{"compound": "monoclinic Hf2ZrTiTe8", "space_group": "C2/m", "system": "nanosheet, 2-layer-thick film", "method": "HSE06+D3(BJ)", "work function Φ [eV]": 4.8}